DFT results

With r²SCAN+rVV10, we obtain for a C atom (bonded to O and Mo, and to Pt of the surface; one of 3 alike) of intact adsorbed Mo(CO)6 on clean Pt(111) (coverage 0.94 per nm²) (remark: at best metastable, as a reacted form is lower) a d_C-O of 1.17 Å, a d_C-Mo of 2.30 Å, an adsorbate–surface C–Pt bond length of 1.94 Å and a z coordinate relative to the highest non-hydrogen atom of the slab without adsorbate of 2.1 Å.
With RPBE at r²SCAN's lattice, we obtain for the (C_O–Sc_Hf) defect complex in HfZrO₄ [Pc] (polar orthorhombic phase, Hf and Zr in alternate (001) planes, charge +1, at a 3-fold site of O, C1 symmetry) (remark: the structure may be metastable in r2SCAN; the ground state's spin is unsure) a d_min(C–O) at the defect (96-atom host supercell, 1 k-point) of 1.429 Å.